PBEsol gives the band of the in-plane vibration of H bonded to three Ir (the higher in wavenumber of 2 such; one mode per cell) at the reacting site before the step NMe2* + H* → HNMe2 (earlier: HNMe2 dissociates at a bond to H) on clean Ir(111) (in-plane cell area of 1.0 nm²) (remark: such values missed their lab check in r2SCAN+rVV10) a harmonic frequency ω of 777 cm^-1.

r²SCAN+rVV10 predicts that the band of the torsion of OH bonded to Hf (mixed with the antisymmetric Zr-Cl stretch of Cl bonded to Zr; one mode per cell) at the reacting site after the step Hf-O-H* + ZrCl4 → Hf-O-ZrCl3* + HCl (earlier: HfCl4 binds at O-H and loses Cl as HCl, then H2O replaces the grafted group's Cl with OH, releasing HCl (three times)) on α-cristobalite SiO2(101) with 4.9 single silanols per nm² (1.6 nm² cell) (remark: such values missed their lab check in r2SCAN+rVV10; the product may have lower forms; less sure, as it couples to atoms that were held) has a harmonic frequency ω of 333 cm^-1.

r²SCAN+rVV10 predicts that the band of the Ge-O stretch of O bonded to Ge and Hf (mixed with the Hf-O stretch of O bonded to Ge and Hf; the lower in wavenumber of 2 such; one mode per cell) at the reacting site after the step O-H* + Hf(NMe2)4 → O-Hf(NMe2)3* + HNMe2 on (OH + H)/Ge(100)-(2×1) with one pair on every dimer and all pairs oriented alike along the row (in-plane cell area of 1.3 nm²) (remark: the product may have lower forms) has a harmonic frequency ω of 335 cm^-1 and a harmonic wavenumber with deuterium substituted for hydrogen of 333 cm^-1.

PBEsol predicts that the band of the O-H stretch of hydrogen-bonded OH bonded to two Hf (one mode per cell) at the reacting site after the step N-H* + SiMe3(NMe2) → N-SiMe3* + HNMe2 on aminated monoclinic HfO2(001) bearing 3.8 μ-NH2 and 3.8 μ-OH per nm² (in-plane cell area of 1.1 nm²) (remark: such values missed their lab check in r2SCAN+rVV10; the product may have lower forms) has a harmonic frequency ω of 2722 cm^-1.